compound & symmetry & case & method & remark & result \\
\hline
CoAuIn2Al2 & R-3m & (11-20) surface, 4.2 Å film & DFT-PBEsol & - & density of states within about 0.2 eV of the Fermi level 0.672 states/eV per atom \\
GeSiTi(001) surface & C2/c & 6.5 Å film & DFT-PBEsol & - & density of states within about 0.2 eV of the Fermi level 0.995 states/eV per atom \\
CGeSn2 & P3m1 & - & SCAN & - & density of states within about 0.2 eV of the Fermi level 0.200 states/eV per atom; mean Fermi velocity 3.963 10⁵ m/s \\
CN2Ta3(010) surface & Amm2 & 4.5 Å film & WC & - & density of states within about 0.2 eV of the Fermi level 1.005 states/eV per atom \\
C54-Si2Ti(010) surface & - & 6.2 Å film & DFT-PBE & - & density of states within about 0.2 eV of the Fermi level 0.627 states/eV per atom \\
Mo(110) surface & Im-3m & 15.7 Å film & optB86b-vdW & - & density of states within about 0.2 eV of the Fermi level 0.800 states/eV per atom \\
Si4TiZr & F222 & - & DFT-PBE & - & density of states within about 0.2 eV of the Fermi level 0.363 states/eV per atom \\
C5HfNb2Ta2(010) surface & Imm2 & 6.7 Å film & DFT-PBEsol & doubtful: the k-mesh, or the interpolation on it, may be too coarse & density of states within about 0.2 eV of the Fermi level 0.308 states/eV per atom \\
O4TiW(100) surface & I-4m2 & 5.9 Å film & DFT-PBEsol & - & density of states within about 0.2 eV of the Fermi level 0.446 states/eV per atom \\
ZrTi2C & P63/mmc & (11-20) surface, 6.1 Å film & DFT-PBEsol & - & density of states within about 0.2 eV of the Fermi level 1.186 states/eV per atom \\
MoPt2(001) surface & Immm & 8.3 Å film & optB88-vdW & - & density of states within about 0.2 eV of the Fermi level 0.913 states/eV per atom \\
Ag2GeLi & - & slab cut parallel to the (110) plane, about 9 Å thick, with In for the outermost Ag & SCAN & - & density of states within about 0.2 eV of the Fermi level 0.249 states/eV per atom \\
beta1-PdZn(101) surface & - & 13.3 Å film & DFT-PBE & - & density of states within about 0.2 eV of the Fermi level 0.291 states/eV per atom \\
IrLaSi3 & I4mm & - & DFT-PBE & - & density of states within about 0.2 eV of the Fermi level 0.332 states/eV per atom \\
TiVO4 & Cmmm & - & DFT-PBE & - & density of states within about 0.2 eV of the Fermi level 0.492 states/eV per atom; spin polarisation near the Fermi level 99.81 %; largest spin moment on one atom 0.946 μB \\
AsNiRh(100) surface & P4/nmm & 8.9 Å film & DFT-PBE & - & density of states within about 0.2 eV of the Fermi level 0.543 states/eV per atom \\